First-principles data

formula & symmetry & case & method & remark & result \\
\hline
YGeTaO6 & P-31c & on the lattice of YTiTaO6 & DFT-r2SCAN & - & shear modulus (Hill average) 76.74 GPa; Young's modulus (Hill average) 197.4 GPa; elastic constant C11 307.6 GPa; elastic constant C12 131.9 GPa; elastic constant C13 94.55 GPa \\
Al$_{3}$N$_{2}$As & #119 & -1.5% (001) biaxial strain & DFT-r2SCAN & - & strain normal to the (001) plane 2.343 % \\
Pd$_{3}$CoPtNi$_{7}$ & #25 & lattice parameters set to Fe$_{3}$CoPtNi$_{7}$ values & optB86b-vdW & - & computed band gap 0.00 eV \\
Sr2PdI & P21/m & - & PET-OMat-S (machine-learned potential) & - & shear modulus (Hill average) 12.17 GPa; Young's modulus (Hill average) 31.36 GPa; Poisson's ratio (Hill average) 0.288; longitudinal speed of sound in a polycrystal 2.882 km/s; transverse speed of sound in a polycrystal 1.572 km/s; elastic Debye temperature 160.5 K \\
HoGa$_{2}$ & #227 & - & PBEsol+SOC & - & net moment 1.17 μB per atom \\
ordered Ta$_{0.2}$Nb$_{0.8}$ & #12 & - & DFT-r2SCAN & - & computed band gap 0.00 eV \\
CdAuSb & #186 & - & DFT-PBEsol & - & volume 23.1 Å³ per atom \\
ScIrTiSi$_{2}$ & #12 & - & PET-OMat-S (machine-learned potential) & - & energy of formation -0.89 eV per atom \\
RuAl$_{3}$ & #194 & - & r2SCAN+rVV10 & - & density of states within about 0.2 eV of the Fermi level 0.243 states/eV per atom \\
AgAl & #63 & - & DFT-r2SCAN & - & density of states within about 0.2 eV of the Fermi level 0.254 states/eV per atom; mean Fermi velocity 10.93 10⁵ m/s \\
Ni$_{2}$GeSe$_{4}$ & #227 & - & DFT-PBEsol & - & volume 19.3 Å³ per atom \\
HgScAu & Cmcm & - & LAK & doubtful: it includes the strain energy of another functional's geometry & energy relative to the P-62m structure -61.02 meV/atom \\
Ru$_{4}$Ir$_{5}$ & #139 & - & DFT-PBEsol & without LO-TO splitting & top optical phonon 243 cm⁻¹ \\
C3I3P3 & R-3c & at 3 GPa & SOGGA & - & mean electron mass 0.52 electron masses \\
gamma-N & - & - & r2SCAN+D3(BJ) & - & energy relative to the P63/mmc structure -7.90 meV/atom \\
AlBrF & #2 & - & r2SCAN+D3(BJ) & - & computed smallest direct gap 3.888 eV \\
TiTa$_{4}$ & #69 & - & DFT-r2SCAN & - & computed band gap 0.00 eV \\
TaNiSi$_{3}$ & #65 & lattice parameters set to HfNiSi$_{3}$ values & DFT-HSE06 & - & computed band gap 0.00 eV \\
CsKInBi & #160 & under 1 GPa pressure & DFT-HSE06 & - & lattice constant a 5.251 Å; lattice constant c 20.97 Å; density 4.934 g/cm³; mean distance to the nearest neighbour 3.384 Å; shortest distance from Cs to its first shell of neighbours 3.648 Å; longest distance from Cs to its first shell of neighbours 3.842 Å \\
DyInCu$_{3}$Au & #8 & lattice parameters set to DyAgCu$_{3}$Au values & DFT-PBEsol & - & spin polarisation near the Fermi level -84.95 %; largest spin moment on one atom 4.656 μB \\
CoPt$_{4}$Ni$_{3}$ & #139 & - & SevenNet-0 (machine-learned potential) & - & energy of formation -0.09 eV per atom \\
ZrCo$_{5}$ & #216 & uniaxial [111] strain of -1.2% & DFT-r2SCAN & - & density of states within about 0.2 eV of the Fermi level 1.100 states/eV per atom; spin polarisation near the Fermi level -62.74 %; largest spin moment on one atom 1.885 μB; orbital moment of the most magnetic element 0.084 μB; energy relative to the unstrained cell 1.335 meV/atom; uniaxial stress, positive in tension -2.797 GPa \\
Ga$_{2}$AlB$_{2}$N$_{5}$ & #44 & - & mBJ & - & median energy of the optical transitions 10.57 eV \\
Ti6IrBi & Pm-3 & under 1.5 GPa pressure & r2SCAN+SOC & - & density of states within about 0.2 eV of the Fermi level 0.992 states/eV per atom \\
Cu$_{5}$Zn$_{4}$Al & #123 & - & BEEF-vdW & doubtful: it includes the strain energy of another functional's geometry & energy of formation -0.08 eV per atom \\
C10H12Cl2CuN4O2 & P-1 & - & HSE06+D3(BJ) & - & largest spin moment on one atom 0.679 μB \\
Ti$_{5}$CuNi$_{2}$ & #131 & - & DFT-PBEsol & - & energy of formation -0.16 eV per atom \\
ordered AlAs$_{0.75}$Sb$_{0.25}$ & #160 & - & DFT-PBEsol & - & hole mass (harmonic mean over directions) 0.250 m_e \\
CrNi7 & P4/mmm & - & PET-OMat-S (machine-learned potential) & - & bulk modulus 191 GPa \\
Y$_{2}$Rh$_{5}$P$_{2}$ & #123 & - & r2SCAN+rVV10 & doubtful & density of states within about 0.2 eV of the Fermi level 0.454 states/eV per atom \\
Sn2Zn2SeTe3 & Cm & - & DFT-PBEsol & - & density 6.508 g/cm³; mean distance to the nearest neighbour 2.734 Å; lattice constant a 13.80 Å; lattice constant b 4.086 Å; lattice constant c 7.542 Å; β of the conventional cell 95.36 ° \\
CrSi$_{2}$ & #123 & - & HSEsol & not the ground state & density of states within about 0.2 eV of the Fermi level 0.170 states/eV per atom; spin polarisation near the Fermi level -69.28 %; largest spin moment on one atom 2.057 μB \\